{"formula": "Si3O4", "sg": "C2", "xc": "r2SCAN meta-GGA", "crystallographic density Dx [g/cm³]": 2.52, "formation energy ΔEcp relative to the most competing phases [meV atom⁻¹]": 36, "energy of cohesion [eV atom⁻¹]": 6.18}